A (010) slab of orthorhombic MnFe14Ga (space group Cmmm, no. 65) (MnFe6Ga termination above 8 Fe) was studied in r2SCAN, where its E_vac − EF equals 4.67 eV.